First-principles data

cluster of 5 Ta atoms on a MoTe2 monolayer, lowest-energy geometry found, no chemical reaction with the support
functional: DFT (PBEsol)
remark: the same calculation in r2SCAN+rVV10 missed its lab check
energy per atom relative to the bulk metal: 2.96 eV
binding energy per atom against free atoms (positive if bound): 5.97 eV

Co_4 on bare Si(100)-p(2×2) with tilted (buckled) dimers, lowest-energy geometry found, no chemical reaction with the support
functional: r²SCAN+rVV10
remark: this method missed its lab check; an atom lies within the surface; rests on an intact structure that is metastable against reacting with the surface; its magnetic state differs between methods; the flat form isn't level; the reference is hcp Co, though this method puts fcc lower
energy per atom relative to the bulk metal: 0.55 eV